{"compound": "polar Pca2_1 Hf0.5Zr0.5O2(111) slab between the (0001) faces of two ruthenium electrodes shorted together", "system": "6 cation planes thick, ordered alloy, hcp Ru strained to fit the film, abrupt single-domain model, polarization counted from cubic fluorite, with 1/2 O removed and 1/2 F added for each outermost cation at its top interface", "method": "RPBE on r2SCAN+rVV10 geometries", "remark": "not checked against measurements; such voltages were far off in lab checks, mostly with the wrong sign", "built-in potential Vbi (n-type Schottky barrier at the top electrode minus that at the bottom, at D = 0) [V]": -0.15}
{"compound": "second transition state in the aqueous cleavage of the Si-N bond of Si(NH2)F2-NHSiH3 (a cluster model of silicon nitride) by HF with H3O⁺", "system": "3 further explicit waters, etchant at 1 mol/L, its parts already together, associative path; at this point: 3 H transfers", "method": "B3LYP-D4/C-PCM", "Si–N_LG distance (LG: leaving group) [Å]": 1.720, "magnitude of the imaginary vibrational frequency [cm⁻¹]": 251}
{"compound": "decomposition of adsorbed MoO2(CH3)I to adsorbed MoO2I and adsorbed CH3 on the Mo(321) surface", "method": "harmonic transition-state theory on rev-vdW-DF2", "remark": "this method missed its lab check on barriers; only an estimate, as no saddle converged", "log10 of the forward rate constant in s⁻¹ at 200 °C": 7.4, "log10 of the forward rate constant in s⁻¹ at 300 °C": 8.5, "log10 of the forward rate constant in s⁻¹ at 400 °C": 9.3, "log10 of the reverse rate coefficient in s⁻¹ per surface site at 300 °C, for unit coverages of the reacting species": 5.5}
{"compound": "gas-phase reaction Sc(acac)3 → Sc(CH3C(O)CHCO)(acac)2 + CH3", "system": "acac: acetylacetonate", "method": "a collision-limit estimate on ωB97M-V//PBE0-D3(BJ) with Lindemann falloff", "remark": "not checked against measurements", "decadic logarithm of the maximum rate coefficient in s⁻¹ at 300 °C in 100 Pa of N2": -15.7}
{"compound": "pseudomorphic Pt on Os(0001)", "method": "rev-vdW-DF2", "remark": "the same calculation in r2SCAN+rVV10 missed its lab check on wetting", "incremental formation energy per atom of layer 1 vs. unstrained bulk metal (negative values indicate wetting) [eV]": -0.65, "energy per atom to add ML 2, referenced to strain-free bulk metal [eV]": 0.00, "energy per atom to add ML 3, referenced to strain-free bulk metal [eV]": 0.08, "difference in surface energy between the 1 ML-covered and clean substrate, film atoms referenced to the bulk metal [J/m^2]": -1.60, "overlayer-to-subsurface energy difference per atom, E_sub − E_surf, for the first ML capped by one substrate layer [eV]": 1.13}
{"compound": "clean (111) surface of copper", "system": "reaction RuO4 → RuO3* + O* at a full inhibitor layer of 1-hexyne (bound by BuCCH → C6H9* + ½ H2; 6.1 per nm²), cell footprint 1.48 nm²", "method": "rev-vdW-DF2//r2SCAN+rVV10", "remark": "not checked against measurements; from a constrained structure, not a true saddle; the inhibitors move aside, over an unknown barrier; the top may be a constrained point on the way into the layer", "ETS − E(separated reactants) [eV]": 0.52, "TS energy on the inhibited surface relative to that on the uninhibited surface, each at its best site [eV]": 2.31}
{"compound": "gaseous Te(NH2)", "system": "name: amidotellurium", "method": "ωB97M-V//ωB97X-D3(BJ)", "Te 5p component of the MO emptied upon vertical ionization [%]": 98, "root-mean-square orbital radius r_rms of the electron removed by vertical ionization [Å]": 1.6}
{"compound": "AP-stacked bilayer SnSe2 along the sliding path from AbC AcB to AbC BaC", "system": "with -2% biaxial strain applied, stacking notation starts at the bottom, capitals mark anions", "method": "LDA", "remark": "not checked against measurements", "single-layer 2D elastic constant C11 [N/m]": 78.7, "single-layer 2D elastic constant C12 [N/m]": 22.5}
{"compound": "HF2⁻ attack on cluster-modeled low-k organosilicate (Si(CH3)2(OH)-CH3) in water with Si-C bond rupture", "system": "3 additional explicit water molecules, 1 M etchant, direct pathway without adduct formation", "method": "ωB97M-V/C-PCM//B3LYP-D4", "remark": "this method missed its lab check; the change with temperature is unreliable; B3LYP-D4 and ωB97M-V disagree, so the saddle may be misplaced", "base-10 logarithm of the per-bond Eyring rate in s⁻¹ at 80 °C and an etchant concentration of 1 mol L⁻¹": -13.5}
{"compound": "α-alumina", "space_group": "No. 167", "system": "Al-site Ir (IrAl), M_tot = 1 μ_B at q = -1, M_tot = 2 μ_B at q = -2", "method": "HISS", "remark": "one charge is never the lowest (negative U); the spin is unsure; this method missed its lab check", "E(-1/-2) - E_VBM [eV]": 7.82, "E_CBM - E(-1/-2) [eV]": 1.63}
{"compound": "SiCl3 adsorbed on Si-terminated ZrSi2(021) (axes c < a < b)", "method": "rev-vdW-DF2", "d_min(Si_ads-Si_surf) [Å]": 2.31, "nearest-neighbour Cl_ads–Zr_surf distance [Å]": 2.97, "maximum Cl–Si bond distance in the adsorbate [Å]": 2.12}
{"compound": "gallium arsenide", "system": "Cu–vacancy defect pair (CuGa–VAs), global-minimum configuration found for each charge state", "method": "DD-r2SCAN", "E(+1/-1) - E_VBM [eV]": 0.46, "pressure coefficient of ε(+1/-1) − EV [meV/GPa]": -87, "pressure derivative of the (+1/-1) level depth below the conduction-band minimum [meV/GPa]": 201}
{"compound": "fluorinated (-111) facet of m-HfO2 carrying 18.3 F per square nanometre", "system": "reaction Hf(Me2amd)2* + F* + H(Me2amd)(g) → Hf(Me2amd)3* + HF(g) (Me2amd = N,N'-dimethylacetamidinate) at a top Hf atom (originally bonded to already come out onto the surface, 6.3 Å from its site, and has 6 F), rebuilt surface, 1.31 nm² simulation cell", "method": "r2SCAN+rVV10", "remark": "not checked against measurements; includes a rearrangement of the surface; the surface has many rebuilt forms, and lower ones may exist; the surface is metastable, as it has a lower form", "reaction energy of the ligand uptake step [eV]": 0.49}
{"compound": "elementary step CH3N(CH2)CHCN(CH3)CH3* + * → CH3N(CH)CHCN(CH3)CH3* + H* on Co(0001)", "method": "RPBE//rev-vdW-DF2", "remark": "not checked against measurements", "reaction energy with each species adsorbed separately [eV]": -0.04}
{"compound": "amorphous RuO2 film on Ru(0001) bearing 3.8 OH/nm² (model of the native oxide on Ru)", "system": "reaction SiMe2(NMe2)2 → SiMe2(NMe2)* + NMe2* (SiMe2(NMe2)2 = bis(dimethylamino)dimethylsilane), cell footprint 1.57 nm²", "method": "r2SCAN+rVV10", "remark": "one patch of a glass that a learned potential made", "atoms-in-molecules (AIM) charge of the reacting Ru atom at the transition state [e]": 1.38, "atoms-in-molecules (AIM) charge of the reacting O atom at the transition state [e]": -1.34, "atoms-in-molecules (AIM) charge of the reacting Si atom at the transition state [e]": 2.99, "atoms-in-molecules (AIM) charge of the reacting N atom at the transition state [e]": -1.10}
{"compound": "glassy MgAl2O4", "system": "reaction Al-O + H2O → Al-OH + H-O of one molecule with one Al-O bond, for cleavage of one typical 1.91 Å bond between the Al under attack (bound to 6 O) and the departing O (bound to 3 Al and 1 Mg, at 91°, 95° and 166° to that bond)", "method": "transition-state theory on r2SCAN+rVV10", "remark": "not checked against measurements; a learned potential made the glass; other bonds change too; includes the molecule's move from another atom, where it may react more easily; no tunnelling or back reaction", "log10 of the frequency factor in s⁻¹ at 25 °C, zero-point term included": 13.5, "log10 of the frequency factor in s⁻¹ at 400 °C, zero-point term included": 13.3, "log10 of the frequency factor in s⁻¹ at 900 °C, zero-point term included": 13.3}